Simulation summary

Crystal, Space group, Case, Functional, Remark, Result, observed
rhombohedral BiSbSe2Te, R3m, -, PET-OMAD-S+D3(BJ) (machine-learned potential), -, lowest optical phonon at the zone centre (negative if imaginary) 53.46 cm⁻¹, -
tetragonal BiGaO2Te, I4mm, -, MACE-MPA-0 (machine-learned potential), -, lowest optical phonon at the zone centre (negative if imaginary) 55.76 cm⁻¹, -
tetragonal N2Rb, I4/mmm, at the lattice parameters of CsN2, r2SCAN, -, lowest optical phonon at the zone centre (negative if imaginary) 114.4 cm⁻¹, -
rhombohedral Al2GaIn4P7, R3m, -, SevenNet-0+D3(BJ) (machine-learned potential), -, lowest optical phonon at the zone centre (negative if imaginary) 30.42 cm⁻¹, -
orthorhombic ordered Ga0.5Al0.5Sb0.25As0.75, Amm2, -, PET-MAD-S 1.6+D3(BJ) (machine-learned potential), -, lowest optical phonon at the zone centre (negative if imaginary) 56.99 cm⁻¹, -
β′-NbRu, -, -, RPBE, -, lowest optical phonon at the zone centre (negative if imaginary) 130.8 cm⁻¹, -
tetragonal O2PbSn, P4/nmm, "+1.6% biaxial strain in (001), no Poisson relaxation", PBE+D3(BJ), -, lowest optical phonon at the zone centre (negative if imaginary) 33.84 cm⁻¹, -
orthorhombic ordered Ge0.25Si0.75, Pmc21, "+6.75% shear, axes [001] and [100]", LDA, -, lowest optical phonon at the zone centre (negative if imaginary) 73.57 cm⁻¹, -
hexagonal BiCu, P63/mmc, -, MACE-MPA-0 (machine-learned potential), -, lowest optical phonon at the zone centre (negative if imaginary) 43.69 cm⁻¹, -
monoclinic Co3Ni8Pt, C2/m, -, MACE-MPA-0 (machine-learned potential), -, lowest optical phonon at the zone centre (negative if imaginary) 98.02 cm⁻¹, -
Li2O, Fm-3m, +1.2% biaxial strain in the (110) plane, PET-MAD-S 1.6 (machine-learned potential), -, lowest optical phonon at the zone centre (negative if imaginary) 433.4 cm⁻¹, -
La2ScAlO6, P4/mmm, -, r2SCAN, doubtful: two programs disagree under PBEsol, lowest optical phonon at the zone centre (negative if imaginary) -90.13 cm⁻¹, -
Na2NI, P-6m2, -, PET-MAD-S 1.6 (machine-learned potential), -, lowest optical phonon at the zone centre (negative if imaginary) 28.63 cm⁻¹, -
cubic AlAu, Fd-3m, at the lattice parameters of LiAl, MACE-MPA-0 (machine-learned potential), -, lowest optical phonon at the zone centre (negative if imaginary) 127.3 cm⁻¹, -
trigonal ordered ZnSe0.5Te0.5, P3m1, -, PET-MAD-S 1.6 (machine-learned potential), -, lowest optical phonon at the zone centre (negative if imaginary) 50.45 cm⁻¹, -
tetragonal GaH8N4Rb, P4/n, -, SevenNet-l3i5+D3(BJ) (machine-learned potential), -, lowest optical phonon at the zone centre (negative if imaginary) 36.66 cm⁻¹, -
trigonal Mg2STe2Zn, P3m1, -, PBE, -, lowest optical phonon at the zone centre (negative if imaginary) 33.62 cm⁻¹, -
rhombohedral NaS3Ta, R3c, -, r2SCAN, -, lowest optical phonon at the zone centre (negative if imaginary) 69.97 cm⁻¹; mean electronic relative permittivity 9.923; long-wavelength refractive index (mean over directions) 3.150, -
hcp Ag, P63/mmc, -, PBEsol, -, lowest optical phonon at the zone centre (negative if imaginary) 72.68 cm⁻¹, -
SeTeW, -, "freestanding sheet, ε_biax = +0.75% in plane", PBEsol, -, lowest optical phonon at the zone centre (negative if imaginary) 80.06 cm⁻¹, -
AuCu I, -, -, PBE, -, lowest optical phonon at the zone centre (negative if imaginary) 129.9 cm⁻¹, -
orthorhombic GeO4Zr, Pmn21, -, rigid-ion Morse (force field), -, lowest optical phonon at the zone centre (negative if imaginary) 95.38 cm⁻¹, -
1T-HfS2, -, [1-100] axis strained uniaxially by +1%, r2SCAN+D3(BJ)-ATM, -, lowest optical phonon at the zone centre (negative if imaginary) 153.9 cm⁻¹; mean electronic relative permittivity 7.325; long-wavelength refractive index (mean over directions) 2.707, "unstrained HfS2 (CdI2 type, P-3m1): electronic permittivity = 5.3 (in the basal plane, 298 K, infrared reflectance); unstrained HfS2 (P-3m1): refractive index = 2.49"
AlB2-type B2Nb, P6/mmm, -, PBEsol, -, lowest optical phonon at the zone centre (negative if imaginary) 436.1 cm⁻¹, -